First-principles data

Q: What does DFT-r2SCAN give for a neutral native germanium interstitial in ordered La4Ge2.5Sn0.5 (I-4) (cell size N_atoms = 28)?
A: The largest shift of a host atom is 0.542 Å.

Q: What does DFT-r2SCAN give for Cu5Al11 (P4mm)?
A: The lattice constant a is 3.870 Å and the lattice constant c is 15.34 Å.

Q: What does DFT-r2SCAN give for germanium incorporated on the bismuth sublattice in ScPb2BiO6 (P2_1/c) (substituted fraction x = 1/4)?
A: The lattice constant a is 5.763 Å, the lattice constant b is 5.780 Å, the lattice constant c is 9.992 Å, the mean distance from the doped site to its 6 nearest neighbours is 1.941 Å and the change in volume per atom is -3.251 %.

Task: estimate the MS0 result for Zr6CoSn2 (P-62m).
Answer: density of states within about 0.4 eV of the Fermi level 1.022 states/eV per atom

Q: What does DFT-r2SCAN give for a neutral antimony vacancy (next to 2 Pd) in Ca2Pd3Sb4 (I4/mmm) (cell size N_atoms = 36)?
A: The largest shift of a host atom is 0.146 Å.

Task: estimate the HSE12s result for the (100) surface of Au3Cu (Pmmn) (11.6 Å film) (remark: doubtful).
Answer: density of states within about 0.2 eV of the Fermi level 0.243 states/eV per atom

Task: estimate the DFT-r2SCAN result for the (100) surface of W3Mo (I4/mmm) (4.5 Å film).
Answer: mean distance to the nearest neighbour 2.573 Å, distance between the film's outermost nuclei 2.143 Å and shortest distance between two atoms 2.564 Å

Task: estimate the HSE12s result for the LaZn5Ga2(100) surface (Immm) (t_film = 10.1 Å) (remark: doubtful).
Answer: density of states within about 0.2 eV of the Fermi level 0.340 states/eV per atom

Q: What does DFT-r2SCAN give for a neutral Co vacancy (site 1 of 2) in Ti6Co7Al16 (Fm-3m) (29-atom cell)?
A: The density of states within about 0.4 eV of the Fermi level is 0.668 states/eV per atom.

Q: What does HSE06+D3 give for ordered HfS1.5Se0.5 (P2_1/m)?
A: The computed smallest direct gap is 1.611 eV.

Q: What does DFT-HSE06 give for a neutral scandium vacancy in ScSeS (P-1) (cell size N_atoms = 36)?
A: The computed widest gap near the Fermi level is 1.568 eV and the computed gap between filled and empty levels is 0.000 eV.

Q: What does N12 give for the Ta7Cr6(10-11) surface (R-3m) (t_film = 12.6 Å) (remark: doubtful: it includes the strain energy of another functional's geometry)?
A: The surface energy is 3.31 J/m2.